With harmonic transition-state theory on optB88-vdW//rev-vdW-DF2, we obtain for the reaction MoCl2* → MoCl* + Cl* on Si-terminated tetragonal MoSi2(112) (remark: the same calculation in rev-vdW-DF2 missed its lab check on barriers) a log10(k1/s⁻¹), forward step, T = 200 °C of 5.7, a log10(k1/s⁻¹), forward step, T = 300 °C of 6.9, a log10(k1/s⁻¹), forward step, T = 400 °C of 7.8 and a common logarithm of the rate constant of the back reaction in s⁻¹ per site, at 300 °C and unit coverages of 4.1. With r²SCAN+rVV10//rev-vdW-DF2, we obtain for the reaction Ir(EtCp)(chd)(g) + 9/2 CH3CH(CH3)OH(g) → Ir(s) + 9/2 CH3C(CH3)O(g) + 13/2 C2H4(g) (chd: 1,3-cyclohexadiene) (remark: this method missed its lab check, putting depositions too far uphill) a reaction energy (electronic) of 4.96 eV, a ΔrG at 200 °C, pi = 1 bar for every gas of -0.60 eV, a ΔrG at 300 °C, pi = 1 bar for every gas of -1.62 eV and a ΔrG at 400 °C, pi = 1 bar for every gas of -2.63 eV.